Calculated properties

[ωB97M-V/SMD//B3LYP-D4 with no outer waters] [WO2(C6H4NO2)(OH)2]⁻ dissolved in water, distorted octahedral, singlet, ligand bound by 1 carboxyl O and 1 ring N; ligand, in any protonation state: picolinate: IAO charge on W = 2.04 e, intrinsic atomic orbital charge on the picolinate ligand = -0.58 e, IAO group charge averaged over the hydroxide ligands = -0.47 e, avg. O(oxo) IAO charge = -0.76 e, intrinsic atomic orbital (IAO) charge of the most positive hydrogen = 0.402 e
[ωB97M-V/SMD//B3LYP-D4 with no outer waters] [WO2(C2H3O2)2(OH)(H2O)]⁻ dissolved in water, distorted octahedral, singlet, ligand bound by 2 carboxyl O; ligand, in any protonation state: acetate: IAO charge on W = 2.05 e, mean intrinsic atomic orbital charge per acetate ligand = -0.63 e, avg. O(oxo) IAO charge = -0.73 e, IAO charge on the hydroxide ligand = -0.46 e, sum of IAO atomic charges over the coordinated water molecule = 0.13 e, intrinsic atomic orbital (IAO) charge of the most positive hydrogen = 0.432 e
[ωB97M-V/SMD//B3LYP-D4 with no outer waters] aqueous [WO2(C6H5O)(OH)2]⁻, trigonal bipyramidal, singlet, ligand bound by 1 phenolic O; ligand, in any protonation state: phenolate: IAO charge on W = 2.09 e, intrinsic atomic orbital charge on the phenolate ligand = -0.52 e, IAO group charge averaged over the hydroxide ligands = -0.49 e, avg. O(oxo) IAO charge = -0.79 e, intrinsic atomic orbital (IAO) charge of the most positive hydrogen = 0.402 e